Calculated properties

Cd₄SO₃ in Pm-3m; DFT (PBEsol); elastic Debye temperature: 337.7 K
Pt5Ni3Ge2Si6 in Pm, neutral Ni vacancy (site 2 of 3), 32-atom cell; DFT (PBE); mean outward shift of the defect site's first shell of neighbours: -0.053 Å; largest shift of a host atom: 0.298 Å